- InGaZnO4 in the amorphous state, Zn atom (bonded to 5 O; to 4 O without the defect; 2.48 Å from the defect) at interstitial H (charge -1; as a hydroxyl; nearest metals Zn at 2.3 Å, Zn at 2.5 Å, Ga at 2.6 Å, Zn at 2.6 Å and Ga at 2.7 Å): HSE06 on r2SCAN geometries (remark: such values missed their lab check; a learned potential made the glass; metals trap two of the electrons, and in HSE06 such forms are almost never as stable as charge +1) nuclear quadrupole coupling constant C_Q of ⁶⁷Zn 17.7 MHz
- amorphous In-Ga-Zn-O (In:Ga:Zn = 1:1:2), Zn atom (bonded to 5 O; 2.50 Å from the defect) at interstitial H (charge -1; as a hydroxyl; nearest metals Zn at 2.4 Å, Zn at 2.5 Å, In at 2.7 Å, Zn at 2.8 Å and Zn at 3.3 Å): LAK on r2SCAN geometries (remark: such values missed their lab check; a learned potential made the glass; metals trap two of the electrons, and in HSE06 such forms are almost never as stable as charge +1; includes a lasting rearrangement of the glass) nuclear quadrupole coupling constant C_Q of ⁶⁷Zn -32.7 MHz
- amorphous In-Zn oxide (In:Zn = 1:1), Zn atom (bonded to 5 O; 3.64 Å from the defect) at an O vacancy (charge 0; the missing O was bonded to 3 In and 1 Zn; nearest metals In at 2.0 Å, In at 2.4 Å, Zn at 2.6 Å, In at 2.8 Å and Zn at 3.4 Å): r2SCAN (remark: such values missed their lab check; a learned potential made the glass) nuclear quadrupole coupling constant C_Q of ⁶⁷Zn 8.5 MHz, quadrupolar asymmetry 0.15
- amorphous In-Ga-Zn-O (In:Ga:Zn = 1:3:6), Zn atom (bonded to 4 O at 1.96 to 2.05 Å), defect-free, quenched sample 1: r2SCAN with semicore states (remark: such values missed their lab check; a learned potential made the glass) nuclear quadrupole coupling constant C_Q of ⁶⁷Zn -19.8 MHz
- amorphous In-Ga-Zn-O (In:Ga:Zn = 5:1:6), Zn atom (neighbours O at 1.91, 1.94 and 2.01 Å; H at 1.68 Å; nearest metal Zn at 2.91 Å; 1.68 Å from the defect) at interstitial H (charge -1; as H on metal; nearest metals Zn at 1.7 Å, In at 2.0 Å, In at 2.8 Å, In at 3.0 Å and Zn at 3.1 Å): LAK on r2SCAN geometries (remark: such values missed their lab check; a learned potential made the glass; usually not the lowest form at this charge) nuclear quadrupole coupling constant C_Q of ⁶⁷Zn -18.1 MHz, quadrupolar asymmetry 0.43
- amorphous In-Zn oxide (In:Zn = 1:3), Zn atom (bonded to 4 O at 1.91 to 2.13 Å), defect-free, quenched sample 3: LAK on r2SCAN geometries (remark: such values missed their lab check; a learned potential made the glass) nuclear quadrupole coupling constant C_Q of ⁶⁷Zn 20.8 MHz
- amorphous In-Zn oxide (In:Zn = 5:1), Zn atom (bonded to 4 O; 3.66 Å from the defect) at an O vacancy holding two H (charge 0; as two H on metals; the missing O was bonded to 4 In and 1 Zn; nearest metals Zn at 1.7 Å, In at 2.4 Å, In at 2.6 Å, In at 2.7 Å and In at 2.7 Å): HSE06 on r2SCAN geometries (remark: such values missed their lab check; a learned potential made the glass) nuclear quadrupole coupling constant C_Q of ⁶⁷Zn 19.7 MHz
- amorphous In-Ga-Zn oxide (In:Ga:Zn = 2:1:3), Zn atom (bonded to 4 O; 3.25 Å from the defect) at an O vacancy holding one H (charge -1; as H on metal; the missing O was bonded to 2 In, 1 Ga and 1 Zn; nearest metals In at 2.1 Å, Zn at 2.1 Å, Ga at 2.1 Å, In at 2.2 Å and Zn at 3.3 Å): HSE06 on r2SCAN geometries (remark: such values missed their lab check; a learned potential made the glass; metals trap two of the electrons, and in HSE06 such forms are almost never as stable as charge +1; includes a lasting rearrangement of the glass; the sign means little, as η is near 1) nuclear quadrupole coupling constant C_Q of ⁶⁷Zn 19.4 MHz
- amorphous Ga-Zn-O with Ga:Zn = 1:2, Zn atom (bonded to 4 O at 1.92 to 2.02 Å) (the higher in coupling of 2 such), defect-free, quenched sample 1: LAK on r2SCAN geometries (remark: such values missed their lab check; a learned potential made the glass) nuclear quadrupole coupling constant C_Q of ⁶⁷Zn 18.7 MHz
- amorphous In-Ga-Zn-O (In:Ga:Zn = 3:1:2), Zn atom (bonded to 4 O; 3.15 Å from the defect) at interstitial H (charge -1; as a hydroxyl; nearest metals Zn at 2.4 Å, Zn at 2.4 Å, Zn at 2.6 Å, In at 2.6 Å and In at 2.7 Å): LAK on r2SCAN geometries (remark: such values missed their lab check; a learned potential made the glass; it may ionize in a larger cell; metals trap two of the electrons, and in HSE06 such forms are almost never as stable as charge +1) nuclear quadrupole coupling constant C_Q of ⁶⁷Zn 8.9 MHz
- amorphous In-Ga-Zn oxide (In:Ga:Zn = 2:1:2), Zn atom (bonded to 5 O; 3.52 Å from the defect) at interstitial H (charge +1; as a hydroxyl; nearest metals Zn at 2.4 Å, In at 2.5 Å, Ga at 2.5 Å, Ga at 2.5 Å and Zn at 2.6 Å): r2SCAN (remark: such values missed their lab check; a learned potential made the glass) nuclear quadrupole coupling constant C_Q of ⁶⁷Zn -18.9 MHz, quadrupolar asymmetry 0.29
- amorphous Ga-Zn-O with Ga:Zn = 1:5, Zn atom (bonded to 4 O; 3.36 Å from the defect) at an O vacancy (charge 0; the missing O was bonded to 1 Ga and 2 Zn; nearest metals Ga at 1.6 Å, Zn at 1.6 Å, Zn at 1.7 Å, Zn at 3.2 Å and Ga at 3.3 Å): HSE06 on r2SCAN geometries (remark: such values missed their lab check; a learned potential made the glass) nuclear quadrupole coupling constant C_Q of ⁶⁷Zn -31.0 MHz
- amorphous In-Ga-Zn-O (In:Ga:Zn = 5:1:3), Zn atom (bonded to 4 O; 2.26 Å from the defect) at interstitial H (charge -1; as a hydroxyl; nearest metals Zn at 2.3 Å, Zn at 2.6 Å, Zn at 2.6 Å, In at 2.7 Å and Ga at 3.0 Å): LAK on r2SCAN geometries (remark: such values missed their lab check; a learned potential made the glass; it may ionize in a larger cell; metals trap two of the electrons, and in HSE06 such forms are almost never as stable as charge +1) nuclear quadrupole coupling constant C_Q of ⁶⁷Zn -28.3 MHz
- amorphous Ga-Zn-O with Ga:Zn = 1:1, Zn atom (bonded to 5 O; 3.94 Å from the defect) at an O vacancy (charge 0; the missing O was bonded to 2 Ga and 1 Zn; nearest metals Zn at 1.6 Å, Ga at 1.6 Å, Ga at 2.7 Å, Zn at 3.7 Å and Ga at 3.7 Å): HSE06 on r2SCAN geometries (remark: such values missed their lab check; a learned potential made the glass) nuclear quadrupole coupling constant C_Q of ⁶⁷Zn -27.8 MHz
- amorphous In-Zn-O with In:Zn = 1:2, Zn atom (neighbours O at 1.95, 2.03, 2.04 and 2.49 Å; H at 1.69 Å; nearest metal In at 2.89 Å; 1.69 Å from the defect) at interstitial H (charge -1; as H on metal; nearest metals Zn at 1.7 Å, Zn at 1.8 Å, In at 2.1 Å, Zn at 3.1 Å and Zn at 3.7 Å): r2SCAN (remark: such values missed their lab check; a learned potential made the glass; usually not the lowest form at this charge) nuclear quadrupole coupling constant C_Q of ⁶⁷Zn 18.8 MHz, quadrupolar asymmetry 0.38
- amorphous In-Ga-Zn-O (In:Ga:Zn = 1:1:4), Zn atom (bonded to 4 O; 3.81 Å from the defect) at interstitial H (charge -1; as a hydroxyl; nearest metals Zn at 2.5 Å, In at 2.5 Å, Zn at 2.6 Å, Zn at 2.6 Å and In at 2.7 Å): r2SCAN (remark: such values missed their lab check; a learned potential made the glass; it may ionize in a larger cell; metals trap two of the electrons, and in HSE06 such forms are almost never as stable as charge +1; includes a lasting rearrangement of the glass) nuclear quadrupole coupling constant C_Q of ⁶⁷Zn -25.1 MHz, quadrupolar asymmetry 0.47